First-principles data

Ga2Sr in P6/mmm, O_{i}^{0} defect, 24-atom cell | PBEsol | maximum host-atom displacement Δr_max: 0.221 angstrom
Ca2N2Zn in I4/mmm, Ca_{i}^{0} defect, 25-atom cell | PBEsol | maximum host-atom displacement Δr_max: 1.048 angstrom
Ba2TiSnO6 in Amm2, neutral O vacancy (next to 1 Ti), 30-atom cell | PBEsol | maximum host-atom displacement Δr_max: 0.322 angstrom
AlIn7N8 in Cm, In_{i}^{0} defect, 32-atom cell | r2SCAN | maximum host-atom displacement Δr_max: 0.881 angstrom
HfO8SiZn4 in I-4, Hf_{i}^{0} defect, 28-atom cell | PBEsol | maximum host-atom displacement Δr_max: 1.850 angstrom
GeSi5 in P2/m, neutral H interstitial, 24-atom cell | PBE | maximum host-atom displacement Δr_max: 0.445 angstrom
cubic AlP, Al_{i}^{0} defect, 54-atom cell | PBE | maximum host-atom displacement Δr_max: 0.099 angstrom
α-B, He_{i}^{0} defect, 48-atom cell | r2SCAN | maximum host-atom displacement Δr_max: 0.049 angstrom
As3BGa2 in Cm, B_{i}^{0} defect, 30-atom cell | PBE | maximum host-atom displacement Δr_max: 0.779 angstrom
BeO4Te in I-4, V_{Te}^{0} defect, 30-atom cell | r2SCAN | maximum host-atom displacement Δr_max: 1.154 angstrom
Ge7Si in P3m1, F_{i}^{0} defect, 32-atom cell | PBE | maximum host-atom displacement Δr_max: 0.023 angstrom
Br3PSc2 in P4/mmm, Br_{i}^{0} defect, 24-atom cell | PBE | maximum host-atom displacement Δr_max: 0.728 angstrom
cubic GaN, H_{i}^{0} defect, 32-atom cell | r2SCAN | maximum host-atom displacement Δr_max: 0.175 angstrom
GeSi in P3m1, Cu_{i}^{0} defect, 32-atom cell | PBEsol | maximum host-atom displacement Δr_max: 0.152 angstrom
β-NaFeO2-type MgN2Si, V_{N}^{0} defect (site 2 of 2), 32-atom cell | PBE | maximum host-atom displacement Δr_max: 0.118 angstrom
Se4Ti5 in I4/m, C_{i}^{0} defect, 27-atom cell | r2SCAN | maximum host-atom displacement Δr_max: 0.853 angstrom